Calculated properties

rev-vdW-DF2 gives SiH<sub>3</sub>Cl on Ni/Si-terminated NiSi(111) with preadsorbed Cp (1.9 nm⁻²) (1.54 nm² cell) (remark: an adsorbed state may be short-lived) a longest Si–H bond in the adsorbed species of 1.50 Å and an intramolecular Si–Cl bond length of the adsorbed species of 2.10 Å.
rev-vdW-DF2 predicts that SiH<sub>3</sub>N(C(CH<sub>3</sub>)(NCH<sub>3</sub>))(CH<sub>3</sub>) adsorbed on the nickel-terminated (100) surface of δ-phase Ni<sub>2</sub>Si (indexed with b < a < c) (remark: some starts fell apart, so it may be short-lived) has a longest Si–H bond in the adsorbed species of 1.79 Å.
rev-vdW-DF2 gives the adsorption system SiH<sub>2</sub>OC(CF<sub>3</sub>)(CHC(CF<sub>3</sub>)(O)) on iridium (211) (remark: a pose with a barely broken bond is lower; some starts fell apart, so it may be short-lived) a longest Si–H bond in the adsorbed species of 1.50 Å and a longest C–F bond in the adsorbed species of 1.37 Å.
rev-vdW-DF2 predicts that SiH<sub>2</sub>CH<sub>2</sub>CHCH<sub>2</sub>/RhSi(011) (MnP-type, Si-terminated, axes b < a < c) has a longest Si–H bond in the adsorbed species of 1.65 Å.